Computed values

Mg3NiF8 [P2/m], O atom occupying a F lattice site (site 2 of 4), dopant: O, 6.25% by WC → net μ_spin per cell 5 μB, maximum site-projected spin moment 1.779 μB
InGaAs2 [P3m1], neutral As-on-Ga antisite, 36-atom cell by DFT-PBE (remark: doubtful) → net μ_spin per cell 0.248 μB, maximum site-projected spin moment 0.026 μB
Y2SSe2 [P-6m2], Bi atom occupying a S lattice site, 1 in every 7, with -1% equibiaxial strain parallel to (0001) in the ordered crystal's frame by PBE0 (remark: doubtful) → net μ_spin per cell 0.000 μB, maximum site-projected spin moment 0.000 μB
rutile hafnium oxide, neutral missing Hf atom, supercell size: 24 atoms by WC → net μ_spin per cell 3.948 μB, maximum site-projected spin moment 0.457 μB
YGa4AlN6 [P3m1], C atom occupying a N lattice site (site 6 of 6), dopant: C, 16.7% by PW91 (remark: doubtful) → net μ_spin per cell 0.097 μB, maximum site-projected spin moment 0.013 μB
Li2NbSbO6 [R-3], neutral missing Sb atom, supercell size: 40 atoms by vdW-DF2 → net μ_spin per cell 5 μB, maximum site-projected spin moment 0.972 μB
rock-salt strontium sulfide, N atom occupying a S lattice site, 1 of 16 replaced by DFT-PBE → net μ_spin per cell 1 μB
LaY2AlO6 [R3], N atom occupying an O lattice site (next to 1 Al, 1 La and 2 Y), dopant: N, 16.7% by DFT-r2SCAN → net μ_spin per cell 1 μB
magnesium telluride (MgTe) [I4/mmm], Sb atom occupying a Mg lattice site, 12.5% Sb-doped, under +1.5% (001) epitaxial strain by DFT-r2SCAN (remark: doubtful: the moment doesn't fit the electron count, so bands are partly filled on this k-mesh) → net μ_spin per cell 0.587 μB, maximum site-projected spin moment 0.099 μB
Mg2CdZnTe4 [P3m1], neutral missing Cd atom, supercell size: 32 atoms by DFT-PBE (remark: doubtful) → net μ_spin per cell 0.203 μB, maximum site-projected spin moment 0.037 μB
In3GaTe2Se2 [P3m1], Cd substituting for In (next to 1 In and 3 Te), 1 in 12 by PBE+D4 (remark: doubtful) → net μ_spin per cell 0.339 μB, maximum site-projected spin moment 0.013 μB
thortveitite-type cadmium pyrovanadate, P atom occupying an O lattice site (site 1 of 3), 1 of 21 replaced by LDA+U → net μ_spin per cell 1 μB, maximum site-projected spin moment 0.657 μB
SnGe3Si2N8 [Pm], neutral Ge vacancy (site 2 of 3), 28-atom cell by DFT-PBEsol (remark: doubtful: the moment doesn't fit the electron count, so bands are partly filled on this k-mesh) → net μ_spin per cell 2.389 μB, maximum site-projected spin moment 0.477 μB
Ga4TeSe2S [P3m1], Hg atom occupying a Ga lattice site (site 2 of 4), 1 of 16 replaced by PBE+D3(BJ) (remark: doubtful: the moment doesn't fit the electron count, so bands are partly filled on this k-mesh) → net μ_spin per cell 0.587 μB, maximum site-projected spin moment 0.028 μB
Al7P4As3 [R3m], neutral P vacancy (site 2 of 4), 42-atom cell by DFT-PBE (remark: doubtful) → net μ_spin per cell 0.333 μB, maximum site-projected spin moment 0.024 μB
chalcopyrite magnesium silicon nitride, neutral missing Si atom, supercell size: 32 atoms by PBE+D3(BJ) → net μ_spin per cell 4 μB, maximum site-projected spin moment 0.687 μB